First-principles data

## Mn4 V1 Zr1 (F-43m), neutral v_{Mn} defect, 24-atom cell
r2SCAN+rVV10 results
remark: doubtful
DOS near EF (about ±0.4 eV): 0.891 states/eV per atom
spin polarisation of the electronic states near the Fermi level: 0.13 %
total spin magnetic moment of the cell: 22.35 Bohr magnetons
largest local spin magnetic moment μ_spin: 2.997 Bohr magnetons

## Ca1 Hf1 Mg14 (P4/mmm), neutral V_{Mg} defect (site 5 of 5), 32-atom cell
hybrid DFT (HSE06) results
DOS near EF (about ±0.4 eV): 0.476 states/eV per atom

## Al2 Ir1 La1(11-20) surface (R3m), 10.9 Å film
DFT (r2SCAN) results
average distance from each atom to its closest neighbor: 2.603 Å
geometric slab thickness excluding atomic radii: 8.998 Å
minimum nearest-neighbour distance: 2.479 Å

## As1 In2 Sb1 (I-42d)
DFT-PBEsol results
bulk elastic modulus: 49 GPa

## Au2 Mg4 Zn1 (R-3m), neutral V_{Mg} defect (13-fold site), 28-atom cell
HISS results
DOS near EF (about ±0.4 eV): 0.288 states/eV per atom

## O3 Pt1 Sr1(10-11) surface (R-3), 9.2 Å film
BLYP results
IP: 4.76 eV

## orthorhombic perovskite calcium ruthenium trioxide
MACE-MPA-0 (machine-learned potential) results
enthalpy of formation: -1.96 eV per atom

## In1 Ti5 (Amm2)
r2SCAN-L results
calculated electronic band gap: 0.00 eV

## Ca1 Ga8 Ni4 (C2/m), Pt_{Ni} defect, 1 in 8
hybrid DFT (HSE06) results
substitution energy E_sub: -0.80 eV

## AlIn5Ga2Te4Se4 (Pm)
HSE06+D3 results
mean nearest-neighbour (NN) distance of indium for a coordination number of 4: 2.761 Å
mean nearest-neighbour (NN) distance of aluminum for a coordination number of 4: 2.495 Å

## Ba1 Mo1 O6 W1 (P312)
PET-OMat-S (machine-learned potential) results
remark: doubtful: the cell and its end members may not have kept one structure
E_mix (ref. BaW2O6 and BaMo2O6, both P-31m): -47.13 meV per atom

## yttrium vanadate (C2/c), W_{Y} defect, 1 in 4
hybrid DFT (HSE06) results
calculated energy gap between occupied and unoccupied states: 0.565 eV
total spin magnetic moment of the cell: 3 Bohr magnetons
largest local spin magnetic moment μ_spin: 0.997 Bohr magnetons